PBEsol gives the band of the C-H stretch of CH2 bonded to two C (the higher in wavenumber of 2 such; one mode per cell) at the reacting site after the step Ru(chd)(CO)3 → Ru(chd)(CO)2* + CO (chd = 1,3-cyclohexadiene) on α-cristobalite SiO2(101) surface with 4.9 single silanol groups per nm² (cell area 1.6 nm²) (remark: not checked against measurements; the product may have lower forms) a surface-normal component of the infrared intensity per cell of 0.2 km/mol.

rev-vdW-DF2 gives the band of the symmetric Si-C stretch of CH3 bonded to Si (one mode per cell) at the reacting site after the step Si-H* + SiMe3(NMe2) → Si-SiMe3* + HNMe2 on Si(110), with one H on each top Si atom (1.3 nm² cell) (remark: not checked against measurements; the product may have lower forms) a surface-normal component of the infrared intensity per cell of 5.6 km/mol.

rev-vdW-DF2 predicts that the band of the bend of NH bonded to two Si (the 2nd highest in wavenumber of 4 such; one mode per cell) at the reacting site after the step N-H* + SiCl4 → N-SiCl3* + HCl on β-Si3N4(0001) with 6.0 NH2 and 6.0 NH per nm² (1.5 nm² cell) (remark: not checked against measurements; the product may have lower forms) has a surface-normal component of the infrared intensity per cell of 0.0 km/mol.

rev-vdW-DF2 gives the band of the antisymmetric Mo-Cl stretch of Cl bonded to Mo and Ru (one mode per cell) at the reacting site after the step MoCl4* → MoCl3* + Cl* (earlier: MoCl5 dissociates at its bond to Cl) on uncovered (0001) face of ruthenium (cell area 1.0 nm²) (remark: not checked against measurements; the product may have lower forms) a surface-normal component of the infrared intensity per cell of 0.9 km/mol.

PBEsol predicts that the band of the skeletal bend at N bonded to two C and Si (the highest in wavenumber of 3 such; one mode per cell) at the reacting site before the step O-SiH2(NEt2)* + H2O → O-SiH2(OH)* + HNEt2 (earlier: SiH2(NEt2)2 binds at O-H and loses NEt2 as HNEt2) on amorphous InGaZnO4 surface model (OH coverage = 6.9 nm⁻²) (cell area 1.2 nm²) (remark: not checked against measurements; one small patch, and a learned potential made the glass) has a surface-normal component of the infrared intensity per cell of 0.2 km/mol.